Ir2CoNi5Si8 (Pm) (+1.5% biaxial strain parallel to (001)) was studied in PBE, where its atomic volume equals 13.0 Å³ per atom. Within PET-MAD-S 1.6 (machine-learned potential), BaAl4 (I4/mmm) (at 8 GPa) is found to have an atomic volume of 21.0 Å³ per atom. ordered Sn0.5Ge0.5 (Pmma) (+0.75% shear deformation between [100] and [010]) was studied in PET-OMAD-S (machine-learned potential) (remark: without LO-TO splitting), where its highest-frequency Γ mode without LO–TO splitting equals 233 cm⁻¹. SbVS4 (P-6m2) was studied in LDA (remark: doubtful: it includes the strain energy of another functional's geometry), where its heat of formation equals -0.43 eV atom⁻¹. Ti5Nb (Pmm2) was studied in PBEsol, where its heat of formation equals 0.02 eV atom⁻¹. Within PBEsol, Ga3NP2 (P3m1) is found to have a density of 4.616 g/cm³, a nearest-neighbor distance averaged over all atoms of 2.153 Å, a lattice constant a of 3.638 Å, a unit-cell parameter c of 8.950 Å and an average P-site bond length (4 nearest neighbors) of 2.297 Å. Within PET-OMAD-S (machine-learned potential), Ga5P2As2Sb (I-4m2) (+2.4% biaxial strain parallel to (001)) is found to have an E_strain of 7.894 meV per atom and a half-trace of the in-plane stress tensor (compression negative) of 2.201 GPa. hcp Co (P63/mmc) was studied in r²SCAN (remark: doubtful), where its avg. Fermi velocity v_F equals 3.775 10⁵ m/s. Within r²SCAN, ordered Hf0.2Zr0.8S2 (R-3m) is found to have a heat of formation of -1.52 eV atom⁻¹. GaSbSTe2 (R3m) was studied in PET-OMat-S (machine-learned potential) (remark: without LO-TO splitting), where its highest-frequency Γ mode without LO–TO splitting equals 258 cm⁻¹. Within LDA, spinel magnesium thioaluminate is found to have a lowest zone-center optical phonon frequency (negative if imaginary) of 126.2 cm⁻¹. Within PBEsol, Mg5HgS6 (P3m1) is found to have a heat of formation of -1.23 eV atom⁻¹. Within PBE, HfNi12Ga3 (P4/mmm) is found to have a net spin moment of 0.00 μB/atom. AlBiFe2O6 (C2/m) was studied in PBEsol (remark: not the ground state), where its density of electronic states g(E) within roughly 0.2 eV on either side of the Fermi level equals 0.353 states/eV per atom, its spin polarisation of the electronic states near the Fermi level equals 23.14 % and its maximum site-projected spin moment equals 1.712 μB. Within rev-vdW-DF2, tungsten triselenide (P6/mmm) (remark: doubtful) is found to have an energy difference ΔE with respect to the P-421m phase of 179.5 meV per atom. A sheet of InF was studied in vdW-DF-cx, where its calculated energy gap equals 2.25 eV.